Compound  Symmetry  Case  Theory  Te–neighbour distance averaged over the 6 closest atoms [Å]  Se–neighbour distance averaged over the 6 closest atoms [Å]
Pb2Sn2S2TeSe  Pc  2 + 2 superlattice  DFT (PBEsol)  3.128  3.035